crystal & space group & method & result & experimental value \\
\hline
intermetallic Fe$_2$PtNi$_9$ & P4/mmm & PET-OMat-S (machine-learned potential) & c$_{44}$ 124.4 GPa & - \\
ordered InAs$_{0.6}$Sb$_{0.4}$ & I$\bar{4}$m2 & MACE-MPA-0 (machine-learned potential) & c$_{44}$ 27.03 GPa; polycrystalline Poisson's ratio ν (Hill average) 0.324; Vickers hardness predicted by an empirical model 2.795 GPa; speed of sound (longitudinal, polycrystalline) 3.636 km/s; S-wave velocity of the polycrystalline material 1.856 km/s; θ$_D$^el 194.6 K & - \\
wurtzite HgS & - & PET-OMAD-S (machine-learned potential) & c$_{44}$ 11.20 GPa; polycrystalline Poisson's ratio ν (Hill average) 0.394; speed of sound (longitudinal, polycrystalline) 3.156 km/s; S-wave velocity of the polycrystalline material 1.320 km/s; θ$_D$^el 151.4 K & HgS (cinnabar, P3121): longitudinal speed of sound 2.4 km/s, transverse speed of sound 1.27 km/s; HgS (phase not stated): Debye temperature 152 K (calorimetric, extrapolated to 0 K) \\
Ge5Si7 & P3m1 & GFN1-xTB (tight binding) & c$_{44}$ 30.10 GPa; polycrystalline Poisson's ratio ν (Hill average) 0.287; Vickers hardness predicted by an empirical model 5.817 GPa; speed of sound (longitudinal, polycrystalline) 6.174 km/s; S-wave velocity of the polycrystalline material 3.375 km/s; θ$_D$^el 394.6 K & - \\